{"compound": "hydroxylated α-Al2O3(0001), with 15.3 bridging OH per nm²", "system": "O atom (bonded to C and Ta; accepting 2 H bonds from O; one of 5 alike) of intact adsorbed Ta(OEt)5, coverage 0.73 per nm²", "method": "PBEsol ΔSCF on r2SCAN+rVV10 geometries", "remark": "its lab check passed, but had no case like this", "core-level O 1s binding energy (from the vacuum level of the adsorbate-free surface, calibrated to one measured line) [eV]": 535.83, "core-level O 1s binding-energy shift (relative to the substrate's own line) [eV]": 1.48}
{"compound": "SiO2(101) (α-cristobalite, single SiOH: 4.9 nm⁻²)", "system": "surface O atom (bonded to H and Si, and to Zr of the adsorbate; 0.1 Å above the adsorbate-free surface's top heavy atom) beside intact adsorbed Zr(OEt)4, coverage = 0.61/nm2", "method": "HSE06 ΔSCF on r2SCAN+rVV10 geometries", "remark": "its lab check passed, but had no case like this", "core-level O 1s binding energy (from the vacuum level of the adsorbate-free surface, calibrated to one measured line) [eV]": 538.70, "core-level O 1s binding-energy shift (relative to the substrate's own line) [eV]": 0.75}
{"compound": "hydroxylated m-ZrO2(-111) slab with 4.5 bridge-bonded OH per nm² of surface", "system": "surface O atom (bonded to 3 Zr, and to Si of the adsorbate; 1.0 Å below the adsorbate-free surface's top heavy atom) beside intact adsorbed trisilylamine, coverage = 0.75/nm2", "method": "HSE06 ΔSCF on r2SCAN+rVV10 geometries", "remark": "its lab check passed, but had no case like this", "core-level O 1s binding energy (from the vacuum level of the adsorbate-free surface, calibrated to one measured line) [eV]": 534.97, "core-level O 1s binding-energy shift (relative to the substrate's own line) [eV]": 0.33}
{"compound": "hydroxylated w-ZnO(0001) with a bridging OH coverage of 5.6 nm⁻²", "system": "surface O atom (bonded to H and 2 Zn; accepting an H bond from O; 0.3 Å above the adsorbate-free surface's top heavy atom) beside intact adsorbed SiH2Cl2, coverage = 0.92/nm2", "method": "HSE06 ΔSCF on r2SCAN+rVV10 geometries", "remark": "its lab check passed, but had no case like this; the slab has an unscreened polarization field; the slab's own field lowers the top's lines by roughly 0.2 eV against the substrate's; at best metastable, as a reacted form is lower; a bond of the surface opens", "core-level O 1s binding energy (from the vacuum level of the adsorbate-free surface, calibrated to one measured line) [eV]": 534.40, "core-level O 1s binding-energy shift (relative to the substrate's own line) [eV]": 1.29}
{"compound": "amorphous HfO2 with 6.7 OH per nm²", "system": "surface O atom (bonded to H and Hf, and to In of the adsorbate; 2.1 Å below the adsorbate-free surface's top heavy atom; one of 2 alike) beside intact adsorbed InCl3, coverage 0.84 per nm²", "method": "r2SCAN ΔSCF on r2SCAN+rVV10 geometries", "remark": "its lab check passed, but had no case like this; one small patch, and a learned potential made the glass", "core-level O 1s binding energy (from the vacuum level of the adsorbate-free surface, calibrated to one measured line) [eV]": 536.20, "core-level O 1s binding-energy shift (relative to the substrate's own line) [eV]": 1.85, "initial-state part of the O 1s shift (relative to the substrate's own line) [eV]": 0.97, "final-state (screening) part of the O 1s shift (relative to the substrate's own line) [eV]": 0.88}
{"compound": "fluorinated anatase TiO2(101), with 5.2 terminal F and 5.2 bridging F per nm²", "system": "O atom (bonded to H and C; donating an H bond to F) of intact adsorbed acetic acid, coverage 0.86 per nm²", "method": "r2SCAN ΔSCF on r2SCAN+rVV10 geometries", "remark": "its lab check passed, but had no case like this", "core-level O 1s binding energy (from the vacuum level of the adsorbate-free surface, calibrated to one measured line) [eV]": 540.61, "core-level O 1s binding-energy shift (relative to the substrate's own line) [eV]": 3.27, "initial-state part of the O 1s shift (relative to the substrate's own line) [eV]": 0.89, "final-state (screening) part of the O 1s shift (relative to the substrate's own line) [eV]": 2.38}